Sc2MnAuC (P4/mmm), at a pressure of 4 GPa by r²SCAN (remark: not the ground state) → lattice constant a 4.488 Å, lattice constant c 3.885 Å, density 7.509 g/cm³, mean distance to the nearest neighbour 2.268 Å
BaSrPtZn (R3m) by LDA → theoretical band gap 0.00 eV